Calculated properties

SrCa2Te3 (space group P-3m1, trigonal) / GAM / theoretical minimum direct band gap 2.597 eV
CuAu2InSb2 (space group P-4m2, tetragonal), in the AgAu2InSb2 lattice / r²SCAN / mean nearest-neighbour (NN) spacing 2.835 Å / mean bond length between the Cu site and its 4 nearest neighbours 2.796 Å
ilmenite lithium metaniobate, (11-20) in-plane biaxial strain of -2% / PBEsol+DMFT / largest lasting magnetic moment of any d shell in the paramagnetic regime 0.015 μ_B / maximum equal-time d-shell moment 1.366 μ_B
Sr4Se3Te (space group I4/mmm), on the lattice of Ba4Se3Te / r²SCAN / lowest zone-center optical phonon frequency (negative if imaginary) 56.50 cm-1 / average electronic part of the relative permittivity 4.597 / direction-averaged n(0) 2.144 / signed birefringence (n_ε − n_ω) 0.000
HfZrMoRh (space group P4mm, tetragonal) / MACE-MPA-0 (machine-learned potential) / lowest zone-center optical phonon frequency (negative if imaginary) 85.80 cm-1
KInS3 (space group Cmc21, orthorhombic) / r²SCAN / volume 26.9 Å^3/atom
wurtzite indium monoantimonide (space group P63mc, hexagonal), +3.6% [1-100]/[0001] shear strain / TASK / theoretical energy gap 0.26 eV [expt.: unstrained InSb (cubic, F-43m): band gap = 0.18 eV (300 K)]
FeCo2AlC (space group P4/mmm, tetragonal) / HSE (remark: doubtful: the run may have ended in a false, metastable or unconverged electronic or spin state) / volume 10.7 Å^3/atom